Within r2SCAN+U, Ca2F8V (C2/m) is found to have a shear modulus of 28.9 GPa, a Young's modulus of elasticity of 76.8 GPa, a Poisson ratio of 0.33, a mass per unit volume of 3.26 g cm⁻³, a bulk modulus of 74.7 GPa and a universal anisotropy index A^U of 5.7. Zn2TiO4 (Imma) was studied in DFT-r2SCAN, where its mh* (∥ a) equals 0.93 mₑ, its effective hole mass along the crystallographic c axis equals 1.6 mₑ and its hole effective mass along [010] equals 4.5 mₑ. Within r2SCAN+U shifted to the HSE06 gap, Li2CePuF8 (I-4) is found to have a real part of the refractive index at 589 nm with the electric field perpendicular to c of 1.52 and a refractive index n in the crystallographic c direction at λ = 589 nm of 1.54. Within DFT-r2SCAN, AgSi4Zr4 (C2/m) is found to have an ε1 at 633 nm of 4.1 and an imaginary part of the dielectric function at 633 nm of 19. Within r2SCAN+rVV10, AlBrCl4Pb (C2/m) is found to have a mean atomic volume of 33.2 Å³/atom. GaGePt2Sr (P4/nmm) was studied in DFT-r2SCAN, where its C11 equals 141 GPa, its C12 equals 68.7 GPa, its C13 equals 105 GPa, its C33 equals 139 GPa, its C44 equals 38.7 GPa and its C66 equals 6.0 GPa. Within DFT-r2SCAN, Er2Mn12P7 (P-6) is found to have a mean atomic volume of 13.9 Å³/atom. Within DFT-r2SCAN, AgF5Sr (C2/c) is found to have a principal EFG component Vzz at the Ag site of 8.41 ×10²¹ V/m², a η of the EFG at Ag of 0.70, a principal EFG component Vzz at the Sr site of 4.66 ×10²¹ V/m², a η of the EFG at Sr of 0.15, a Sr quadrupolar coupling constant CQ (absolute value) of 34.4 MHz and a highest NQR transition frequency for Sr of 5.71 MHz. Cu6Hf2Zr (P6/mmm) was studied in DFT-r2SCAN, where its spectral width of the indefinite-permittivity range equals 0.00 eV and its average interband ε₂ between 800 and 2500 nm equals 47. Within DFT-r2SCAN, NiSi4P4 (P1) is found to have a C44 of 66.0 GPa, a C55 of 77.9 GPa, a C66 of 79.6 GPa, a C14 of -4.8 GPa, a C15 of 14.7 GPa and a C16 of 2.9 GPa. Within r2SCAN+rVV10, GeHgTe4Tl2 (I-42m) is found to have an average Bader volume per Tl atom of 29.0 Å^3, an average Bader volume per Hg atom of 26.1 Å^3, an average Bader volume per Ge atom of 19.4 Å^3 and an average Bader volume per Te atom of 37.2 Å^3. CuRbSe4Sm2 (Cmcm) was studied in r2SCAN+rVV10, where its energy offset between the first and second valence bands equals 0.04 eV. Br8NaSbSn2 (P2/m) was studied in r2SCAN+rVV10, where its formation energy from the elements equals -0.90 eV atom⁻¹. When FeS2 (Pa-3) is measured, the pressure slope of the gap is -11.3 meV/GPa (pyrite, linear decrease up to 28 GPa) and the bulk modulus is 147.4 GPa (pyrite, adiabatic). Within DFT-r2SCAN, iron pyrite (FeS2) is found to have a band gap pressure coefficient of -13.0 meV/GPa, a theoretical band-gap deformation potential dE_g/d ln V of 2.02 eV, a theoretical direct-gap volume deformation potential aV of 1.81 eV and a bulk modulus of 155 GPa. Ga3ZnZr4 (Pmm2) was studied in DFT-r2SCAN, where its L* equals 68, its colour parameter a* equals 6, its b* value equals -3 and its chroma (C*ab) equals 7. CeFe3(BO3)4 (R32) was studied in DFT-HSE06, where its largest magnitude of the magnetisation integrated over one Fe-centred atomic sphere equals 4.07 μ_B and its largest magnitude of the magnetisation integrated over one Ce-centred atomic sphere equals 0.94 μ_B.